Computed values

PbSn₃Nb₂ (Fdd2, no. 43) / r²SCAN / V/N 23.0 A^3/atom
PbSnAgYS₄ (P2/m, no. 10) / TPSS (remark: doubtful: it includes the strain energy of another functional's geometry) / ΔE_mix vs. P2/m YAgSn₂S₄ and P2/m YAgPb₂S₄ -7.433 meV atom⁻¹
Pt3B2 (R-3c), (10-10) surface, 5.1 Å film / HSE (remark: doubtful: it includes the strain energy of another functional's geometry) / specific surface energy 1.39 J/m²
Zn4SSeTe2 (R3m), Al substituting for Zn (next to 3 S and 1 Te), 1 in 16 / GGA-PBEsol (remark: doubtful) / ΔE_sub 0.73 eV